Calculated properties

When lithium niobite (LiNbO2) is calculated with r2SCAN, the bulk modulus B_0 is 167 GPa.
When AlRuO3 [#155] is calculated with r2SCAN, the bulk modulus B_0 is 263 GPa.
When HgMo4S8 [Cmc21] is calculated with r2SCAN, the bulk modulus B_0 is 25 GPa.
We ran r2SCAN on NaMo3N4 [#164] and found that its bulk modulus B_0 is 238 GPa.
When V7Ru8Ga7 [Cmmm] is calculated with LDA, the bulk modulus B_0 is 218 GPa.
When Sc4TeS2 [#63] is calculated with r2SCAN, the bulk modulus B_0 is 89 GPa.
We ran r2SCAN on NbNi5Zn2Sb2 [#139] and found that its bulk modulus B_0 is 129 GPa.
When Ti3VC3N [I4132] is calculated with r2SCAN, the bulk modulus B_0 is 287 GPa.
We ran PBEsol on LiTaAl2 [#123] and found that its bulk modulus B_0 is 93 GPa.
We ran r2SCAN on Zn9B2N8 [P213] and found that its bulk modulus B_0 is 124 GPa.
When Ti9O2N4 [#165] is calculated with r2SCAN, the bulk modulus B_0 is 231 GPa.
We ran r2SCAN on GdMnBi2 [P4/nmm] and found that its bulk modulus B_0 is 59 GPa.
We ran r2SCAN on BaNd2Ir2H12Te [#164] and found that its bulk modulus B_0 is 54 GPa.
We ran r2SCAN on NaLiS [#62] and found that its bulk modulus B_0 is 40 GPa.
We ran r2SCAN on Ag2PdCl4 [#130] and found that its bulk modulus B_0 is 28 GPa.
We ran r2SCAN on La4AlTe3 [#221] and found that its bulk modulus B_0 is 54 GPa.
We ran r2SCAN on Bi2Ge2O7 [#227] and found that its bulk modulus B_0 is 199 GPa.
We ran r²SCAN+rVV10 on Nowotny–Juza LiZnAs and found that its bulk modulus B_0 is 63 GPa.
When ZrSeS [#216] is calculated with r²SCAN+rVV10, the bulk modulus B_0 is 44 GPa.
We ran r²SCAN+rVV10 on CsRbAuTl2In4 [#129] and found that its bulk modulus B_0 is 22 GPa.
When KSc3O4 [#166] is calculated with PBEsol, the bulk modulus B_0 is 137 GPa.
We ran r2SCAN on Li2PbO3 [#15] and found that its bulk modulus B_0 is 92 GPa.
When NbNF2 [#152] is calculated with PBEsol, the bulk modulus B_0 is 60 GPa.
We ran r2SCAN on Sr3CaHfO6 [#167] and found that its bulk modulus B_0 is 100 GPa.